{"compound": "hexagonal Pd2Ge(10-11) surface", "method": "r²SCAN", "surface formation energy [J m-2]": 1.4}
{"compound": "Mg2HgCdS4", "space_group": "I-42m, no. 121", "method": "Boltzmann equation in r2SCAN+rVV10", "coherence fraction κC/(κP + κC) at room temperature from r2SCAN BTE calculations [%]": 4.42, "r2SCAN+rVV10 anisotropy ratio (max/min) of the lattice thermal conductivity at room temperature": 2.28, "vdW-corrected r2SCAN phonon thermal conductivity κph in the direction of poorest heat conduction at room temperature [W m-1 K-1]": 1.90, "average frequency-normalised phonon broadening at room temperature from r2SCAN including dispersion interactions [%]": 2.3, "average lattice thermal conductivity at room temperature from the Boltzmann transport equation with r2SCAN [W m-1 K-1]": 3.52}
{"compound": "KCuZrSe3", "space_group": "Cmcm", "method": "Boltzmann equation in the hybrid HSE06", "off-diagonal share of the phonon thermal conductivity at room temperature calculated with HSE06 [%]": 16.25, "ratio of largest to smallest principal lattice thermal conductivity at room temperature from the phonon Boltzmann equation at the HSE06 level": 4.32, "HSE06-BTE phonon thermal conductivity at room temperature, minimised over all directions [W m-1 K-1]": 0.45, "average frequency-normalised phonon broadening at room temperature at the HSE06 level [%]": 5.4, "average lattice thermal conductivity at room temperature from the Boltzmann transport equation (HSE06) [W m-1 K-1]": 1.37}
{"compound": "La3Co4Si4", "space_group": "Immm, no. 71", "method": "r²SCAN", "bulk modulus B0 [GPa]": 93}